Calculated properties

1. CdI2-type PtSe2: r²SCAN+SOC (remark: doubtful: it includes the strain energy of another functional's geometry) formation energy -0.41 eV per atom